Within r²SCAN+D3, tetragonal Ca2O7Si2Zn (No. 113) is found to have an electronic permittivity of 2.89.